First-principles data

low-density a-InGaZnO4 model with ρ = 4.75 g·cm⁻³, O atom (neighbours Zn at 2.05 Å (which has 4 O), In at 2.17 Å (5 O), In at 2.19 Å (3 O), In at 2.30 Å (6 O); 2.94 Å from the defect) at an O vacancy (charge 0; the missing O was bonded to 2 In and 1 Zn; nearest metals In at 1.8 Å, Zn at 2.2 Å, In at 2.5 Å, Ga at 3.3 Å and In at 3.6 Å), 1 eV broadening, energy scale calibrated to ZnO's measured peak; r2SCAN with a full core hole (remark: not checked against measurements; a learned potential made the glass; includes a lasting rearrangement of the glass); O K-edge absorption cross section at the 1st of 4 peaks 1.20 Mb; peak absorption cross section at the oxygen K edge (2nd peak out of 4) 0.59 Mb; absolute height of the 3rd of 4 oxygen K-edge absorption peaks 0.71 Mb; peak absorption cross section σ_peak at the oxygen K edge (4th peak out of 4) 0.50 Mb
the gas-phase dissociative ionization e⁻ + Ta(NEt)H3 → TaH3⁺ + NEt + 2 e⁻; B2GP-PLYP-D3(BJ)//ωB97X-D3(BJ) (remark: not checked against measurements); thermochemical threshold at 0 K 14.59 eV
gaseous GaF3(py)⁺, doublet, in loosely held pieces, cation of: trifluoro(pyridine)gallium; ωB97X-D3(BJ); shortest d(Ga–F) 1.708 angstrom; R_Ga–N 3.552 angstrom
4H-carborundum (P63mc, No. 186), Ti_i, 4H polytype, charge +1, spin 3/2, about C3v symmetry; DD-PBE0 on HSE06 geometries; total spin population on the C atoms 0.76 electrons; total spin population on the Si atoms 0.76 electrons; total spin population on the Ti atoms 1.48 electrons
organosilicate glass (SiCOH) with CH2 as a quarter of its bridges (modelled as Si32C16O48H32), reaction Si-O + HBr → Si-Br + H-O of one molecule with one Si-O bond, at one 1.64 Å bond picked for a low transition state, with the attacked Si bonded to 3 O and 1 C, and the leaving O to 2 Si at an angle of 135° to the bond; r2SCAN+rVV10 (remark: not checked against measurements; the glass is a bond-switching model); energy of the pre-reaction complex relative to the gas-phase molecule and the bare glass -0.12 eV
amorphous phase of Si2N2O, reaction Si-O + NH3 → Si-NH2 + H-O of one molecule with one Si-O bond, at one 1.63 Å bond picked for a low transition state, with the attacked Si bonded to 3 O and 1 N, and the leaving O to 2 Si at an angle of 120° to the bond; r2SCAN+rVV10 (remark: a learned potential made the glass; the attacked bond doesn't fully break); calculated gamma-point energy gap of the simulation cell at the TS geometry 4.21 eV; calculated zone-centre energy gap of the cell at the product geometry 4.20 eV
gas-phase ion-pair formation e⁻ + SiBr(NMe2) → Si(NMe2)⁺ + Br⁻ + e⁻; CCSD(T)//ωB97X-D3(BJ) (remark: not checked against measurements); thermochemical threshold at 0 K 6.90 eV
tetragonal barium titanium oxide (BaTiO3) (P4mm, No. 99), tetragonal perovskite structure, in tension along [110], other stresses relaxed; RPBE (remark: in r2SCAN the structure is unstable, or nearly so, even before it's strained); true stress σ at a tensile strain of 1% 1.74 GPa; true stress σ at a tensile strain of 2.5% 4.53 GPa; true stress σ at a tensile strain of 5% 9.17 GPa; true stress σ at a tensile strain of 7.5% 13.5 GPa; true stress σ at a tensile strain of 10% 17.5 GPa; true stress σ at a tensile strain of 12.5% 21.2 GPa
bare NiAl(110) surface, Sn atom (bonded to Ni of the surface) of intact adsorbed SnCl4, coverage 1.08 per nm²; RPBE ΔSCF on r2SCAN+rVV10 geometries (remark: its lab check passed, but had no case like this; partly dissociated, with a bond stretched by over 18%; its calibration, in a metal, may not carry over; at best metastable, as a reacted form is lower); Sn 3d5/2 core-level binding energy relative to EF (calibrated against one experimental peak) 485.59 eV
gaseous Al(SH)3, name: tris(sulfanyl)aluminium; PBE0-D3(BJ)//ωB97X-D3(BJ) (remark: not checked against measurements); IE_v 9.63 eV; adiabatic IE 9.28 eV; adiabatic electron affinity (AEA) 0.91 eV; first VDE of the corresponding monoanion 2.07 eV
pristine Co(0001), Si atom (in C6H15NSi; bonded to H and N, and to 3 Co of the surface) of reacted SiH3(NiPr2) (split into C6H15NSi (on Co) and 2 × H (on Co)), coverage 1.19 per nm²; PBEsol ΔSCF on r2SCAN+rVV10 geometries (remark: its lab check passed, but had no case like this; other products may be lower); Si 2p3/2 core-level binding energy relative to EF (calibrated against one experimental peak) 99.81 eV
CoCl2 (10-14) surface, reaction Co(CH3CN)2* + 2 Cl* → Co vacancy + CoCl2(CH3CN)2(g) at a top Co atom (originally bonded to 5 Cl), 1.49 nm² cell; r2SCAN+rVV10 (remark: not checked against measurements); energy to desorb the etch product 2.37 eV